LDA gives orthorhombic RbKS (Pnma) (remark: doubtful: it includes the strain energy of another functional's geometry) a formation energy from the elements of -1.27 eV atom⁻¹.
LDA gives RuPd3Si3Ge (Pm) (remark: doubtful: it includes the strain energy of another functional's geometry) an excess enthalpy over a mechanical mixture of Pm RuPd3Ge4 and Pm RuPd3Si4 of 12.10 meV per atom.